| Crystal | System | Functional | Remark | Quadrupole coupling constant C_Q of ¹¹⁵In [MHz] |
|---|---|---|---|---|
| amorphous InGaZnO4 (cooled at 3 K/ps) | In atom (bonded to 6 O at 2.10 to 2.34 Å), defect-free, quenched sample 7 | HSE06 on r2SCAN geometries | such values missed their lab check, which had only other elements; a learned potential made the glass; the sign means little, as η is near 1 | -191 |